First-principles data

[r2SCAN+rVV10] amorphous InGaZnO4 with 6.9 OH/nm², gain peak (mostly the rock of CH3 bonded to C) in the infrared difference spectrum (after less before, reacting groups only, field normal to the surface, 20 cm-1 line width) of the step O-AlMe(OiPr)* + H2O → O-Al(OH)(OiPr)* + CH4 (earlier: AlMe2(OiPr) monomer binds at O-H and loses Me as CH4), simulation cell of 1.2 nm² (remark: not checked against measurements; one small patch, and a learned potential made the glass; the product may have lower forms): IR intensity gain per cell, expressed as a single line of equal peak height = 6.2 km/mol
[r2SCAN+rVV10] fluorinated monoclinic HfO2(-111) surface (18.3 F/nm²), surface Hf atom (bonded to 3 O and 4 F, and to O of the adsorbate; 2.1 Å below the adsorbate-free surface's top heavy atom) beside intact adsorbed H2O, surface concentration Γ = 0.76 nm⁻² (remark: the surface is metastable, as it has a lower form; a bond of the surface opens): distance from Hf to its nearest bonded O neighbour = 1.96 Å, maximum bond distance r_max(Hf–O) = 2.29 Å, distance from Hf to its nearest bonded F neighbour = 2.04 Å, maximum bond distance r_max(Hf–F) = 2.40 Å, length of the Hf-O bond to the adsorbed species = 2.27 Å
[ωB97X-D3(BJ)] gaseous GaCl2(NiPr2), name: dichloro(diisopropylamido)gallium: distance from the gallium centre to a ligand chlorine atom = 2.131 Å, distance between Ga and N = 1.796 Å, Cl-Ga-Cl bond angle = 115 °, θ_min(Cl–Ga–N) = 120 °, maximum Cl–Ga–N valence angle = 125 °
[RPBE on r2SCAN geometries] ScAl (space group Pm-3m), gold diffusing by the vacancy mechanism, at a Sc lattice site with a paired Sc vacancy, rich limits bounded by the pure elements or by spontaneously forming vacancies, no competing compounds included (remark: the same calculation in r2SCAN missed its lab check; the whole cell distorts, so it may depend on the cell's size; an upper bound; diffusion in real samples may be far faster): activation energy for diffusion including vacancy formation in the scandium-rich limit = 2.00 eV, activation energy for diffusion including vacancy formation in the aluminum-rich limit = 1.14 eV
[rev-vdW-DF2] bare Ir(111), ordered monolayer of the thiol C11H25NS (R-SH → RS* + ½ H2, R = 11-aminoundecyl), 3.93 molecules per nm², 1 per cell (remark: not checked against measurements): WF of the uncoated surface = 5.78 eV
[r2SCAN+rVV10//rev-vdW-DF2] dissociation of adsorbed Al(CH3)2Cl into adsorbed Al(CH3)Cl and CH3 on the Al/Rh-terminated RhAl(110) surface bearing 3.0 CH2CHCH2 per nm², A = 1.01 nm² (remark: the same calculation in rev-vdW-DF2 missed its lab check on clean surfaces' barriers; the barrier may be too high, as the path starts above the reactants' lowest state): forward barrier E_a,fwd, referenced to the adsorbed reactant = 1.01 eV, transition-state energy referenced to the vapour-phase reactant = -0.71 eV, TS energy shift, covered minus clean surface, gas-referenced = 1.13 eV
[LAK with a full core hole on r2SCAN geometries] amorphous In-Ga-Zn oxide (In:Ga:Zn = 2:3:1), O atom (neighbours Ga at 1.85 Å (which has 4 O), Ga at 2.00 Å (5 O), In at 2.10 Å (6 O)), defect-free, quenched sample 8, 1 eV broadening, energy scale calibrated to ZnO's measured peak (remark: not checked against measurements; a learned potential made the glass): cross section at the 1st of 2 maxima in the O K-edge NEXAFS spectrum = 1.09 Mb, peak absorption cross section at the oxygen K edge (2nd peak out of 2) = 0.62 Mb
[HSE06] ZB GaAs, arsenic-zinc pair (As(Ga)–Zn(Ga)), minimum-energy configuration at every charge state: lowest principal elastic dipole moment at charge +1 and E_F = E_v (positive sign: defect expands the lattice) = 1.5 eV, intermediate principal component of the defect elastic dipole in charge state +1, Fermi energy at the valence-band maximum, positive for a defect that expands the host = 1.7 eV, P_1 in the +1 charge state for E_F = E_v (elastic dipole principal values ordered P_1 ≥ P_2 ≥ P_3, positive for dilatation of the crystal) = 1.8 eV
[HSE06] C (space group Fd-3m), Ge on C's site next to S on C's site, charge -1, spin 1/2, about Cs symmetry, nucleus: C with 4 C at 1.50 to 1.58 Å, 1.5 Å from the atom with the most spin: A_iso(¹³C) = 50.3 MHz, b(¹³C) (where A∥ = a + 2b) = 1.12 MHz, site spin magnetisation (Voronoi-cell integration) = 0.008 electrons, s contribution to the site's PAW-sphere spin magnetisation = 0.006 electrons, l = 1 component of the spin population in the atom's PAW sphere = -0.006 electrons
[RPBE] Si diffusing along the Σ11 (113)[1-10] STGB of fcc Rh (remark: the same calculation in r2SCAN missed its lab check): relative energy of substitutional Si, referenced to the most stable Si state there = 0.00 eV, E(Si_Rh + V_Rh pair) − E(most stable Si state there) = 1.29 eV, energy of the Si interstitial/interstitialcy relative to the lowest-energy Si configuration there = 0.84 eV
[HSE06] BN (space group F-43m), iron on the boron site, charge 0, spin 5/2, about Td symmetry, nucleus: N with 3 B at 1.53 Å and 1 Fe at 1.81 Å, 1.81 Å from the atom with the most spin, mean of 4 alike: l = 1 component of the spin population in the atom's PAW sphere = 0.114 electrons
[r2SCAN+rVV10] Ti substituting for Sc at the coincidence interface of Al3Sc(111) with two sheets of graphene, substituting on the most compressed Sc site, one solute atom per 0.87 nm², matched at 3:16 surface cells, rotated by 30°, graphene strained by 1.8% and 1.8% (remark: not checked against measurements; an idealized interface, with no sites tried inside the graphene): segregation energy E_seg (zero: solute substituting in bulk Al3Sc, negative: bound) = -0.11 eV
[r2SCAN+rVV10] a free-standing (101) film of 6 cation layers cut from tetragonal (P42/nmc) ZrO2, indexed on a 3.6 × 3.6 × 5.2 Å cell, bare, doped with 2 Ga for Zr and 1 O vacancy per 45 Å² cell, dopants in the middle layers (remark: not checked against measurements; the doped film is only metastable): incorporation energy per Ga dopant from β-Ga2O3, with monoclinic ZrO2 as by-product = 1.021 eV per Ga, absolute change in vacuum-level offset upon doping = 0.07 eV
[rev-vdW-DF2] hydroxylated α-Al2O3(0001) with a bridging OH density of 15.3 nm⁻², band of the bend of CH bonded to two C and Ru (mixed with the skeletal bend at CH bonded to two C and Ru; the 5th highest in wavenumber of 7 such; 3 modes per cell) at the reacting site after the step Ru(chd)(CO)3 → Ru(chd)(CO)2* + CO (chd = 1,3-cyclohexadiene), simulation cell of 1.4 nm² (remark: not checked against measurements; the product may have lower forms): infrared intensity per cell for polarization perpendicular to the surface = 1.6 km/mol
[r2SCAN with half a core hole] non-crystalline In-Zn oxide of metal composition In:Zn = 1:3, O atom (neighbours Zn at 1.98 Å (which has 4 O), Zn at 1.98 Å (4 O), In at 2.07 Å (5 O), Zn at 2.14 Å (5 O)), pristine, quenched model 4, 1 eV broadening, energies calibrated against the measured ZnO peak (remark: not checked against measurements; a learned potential made the glass): cross section at the 1st of 3 maxima in the O K-edge NEXAFS spectrum = 0.99 Mb, peak absorption cross section at the oxygen K edge (2nd peak out of 3) = 1.07 Mb, σ_abs at the 3rd of 3 O K-edge peaks = 0.83 Mb
[HSE06] Si3≡Si• dangling bond near the SiO2/Si(001) interface, model 3, 0.8 Å into the Si from interface 2, total charge 0, reaction: Si• + HF → Si-F + H (remark: one path at one site in one model; the released atom ends up bonded, not free; the products have a lower arrangement; not checked against measurements): energy change from the isolated neutral dangling bond and gaseous HF to the final state = -0.22 eV
[PBEsol ΔSCF on r2SCAN+rVV10 geometries] α-cristobalite SiO2(101) surface with 2.4 OSi(CH3)3 and 2.4 OH groups per nm², F atom (in a molecule with no bond to the surface; bonded to Cl; accepting an H bond from O; one of 2 alike) of intact adsorbed ClF3, surface concentration Γ = 0.61 nm⁻² (remark: its lab check passed, but had no case like this; one of several forms of this termination; at best metastable, as a reacted form is lower): BE(F 1s) relative to E_vac of the surface prior to adsorption (single-line experimental calibration) = 690.21 eV
[BEEF-vdW on rescaled rev-vdW-DF2 geometries] atomic phosphorus on Mo(100), 1.3 P atoms per nm², energetically preferred site (remark: the same calculation in rev-vdW-DF2 missed its lab check on pure metals): E_ads(P) vs. PH3(g) − 3/2 H2(g) (exothermic if < 0) = -3.23 eV
[ωB97X-D3(BJ)] abstraction Al(CH3)3(g) + NH2(g) → Al(CH2)(CH3)2(g) + NH3(g): charge on Al in the first product from Hirshfeld population analysis = 0.56 e, new N–H bond length in the second product = 1.01 Å, BO_Mayer(N–H) of the new bond in product 2 = 1.00, Hirshfeld partial charge q(N) in the second product = -0.33 e
[HSE06] Si2N2O (space group Cmc21), B on Si's site next to C on N's site, charge -1, spin 1/2, about C1 symmetry, nucleus: Si with 1 O at 1.64 Å, 2 N at 1.73 to 1.74 Å and 1 C at 1.81 Å, 1.81 Å from the atom with the most spin: site spin magnetisation (Voronoi-cell integration) = 0.025 electrons, s contribution to the site's PAW-sphere spin magnetisation = -0.004 electrons, l = 1 component of the spin population in the atom's PAW sphere = -0.003 electrons, d-projected spin magnetization within the atom's PAW sphere = 0.010 electrons
[r2SCAN ΔSCF] amorphous In-Ga-Zn oxide (In:Ga:Zn = 10:1:1), In atom (with a share of the trapped electrons; neighbours O at 2.04, 2.29, 2.41 and 2.55 Å; nearest metal In at 2.98 Å; 2.51 Å from the defect) at interstitial H (charge -1; as a hydroxyl; nearest metals In at 2.5 Å, In at 2.6 Å, In at 2.7 Å, In at 2.7 Å and In at 3.0 Å) (remark: not checked against measurements; a learned potential made the glass; it may ionize in a larger cell; metals trap two of the electrons, and in HSE06 such forms are almost never as stable as charge +1; includes a lasting rearrangement of the glass; without the cell's charged background, about 0.2 eV higher per unit of positive charge): ΔE_B(In 3d) with respect to the pristine-film In average = -0.15 eV
[HSE06 on r2SCAN geometries] non-crystalline In-Zn oxide of metal composition In:Zn = 1:2, O atom (bonded to 1 In and 3 Zn; 3.31 Å from the defect) at interstitial H (charge -1; as a hydroxyl; nearest metals Zn at 2.3 Å, Zn at 2.5 Å, In at 2.6 Å, In at 2.6 Å and In at 2.8 Å) (remark: such values missed their lab check; a learned potential made the glass; it may ionize in a larger cell; metals trap two of the electrons, and in HSE06 such forms are almost never as stable as charge +1; includes a lasting rearrangement of the glass): C_Q (e²qQ/h) of ¹⁷O = 1.67 MHz
[ωB97M-V//ωB97X-D3(BJ)] protonolysis reaction IrH3F3(g) + H2(g) → IrH4F2(g) + HF(g) (remark: this method missed its lab check on transition metals' reaction enthalpies; a species has a lower, rearranged form; strong spin-orbit coupling is left out; a species is a high-lying quartet, not what would really form): ΔH of reaction at 298 K = -24.7 kJ/mol, molar Gibbs energy change on reaction at 100 °C and a pressure of 1 bar = -36.1 kJ/mol, molar Gibbs energy change on reaction at 200 °C and a pressure of 1 bar = -39.0 kJ/mol, molar Gibbs energy change on reaction at 300 °C and a pressure of 1 bar = -41.7 kJ/mol, molar Gibbs energy change on reaction at 400 °C and a pressure of 1 bar = -44.4 kJ/mol
[RPBE//rev-vdW-DF2] Cu(dmap)2 adsorbed on Al-terminated θ-CuAl2(001) precovered with 5.5 C2H5 per nm², 1.83 nm² cell, dmap: 1-dimethylamino-2-propoxide (remark: the same calculation in rev-vdW-DF2 missed its lab check on clean surfaces; the surface itself rearranges; the layer rearranges into a higher form than its reference, and a lower one may exist; an adsorbed state may be short-lived; it may split as it lands): adsorption energy E_ads (negative = bound) = 3.01 eV